According to r2SCAN, Ba3Rh2MoO9 [P63/mmc] has a phonon cutoff frequency of 777 cm^-1, an average phonon frequency of 323 cm^-1, a θD (from mean phonon frequency) of 619 K, a largest gap in the phonon spectrum of 37 cm^-1, a vibrational zero-point energy of 60.1 meV per atom and a specific heat capacity at constant volume cV (T = 298 K) of 0.346 kJ/(kg K). According to HSE06, mercury indium selenide (HgIn2Se4) [I-4, No. 82] has a clamped-ion dielectric permittivity ε(∞) of 7.20, a n of 2.68, a birefringence Δn of 0.019, a sub-bandgap reflectance of 0.209 and an αel of 32.2 Å³ per formula unit.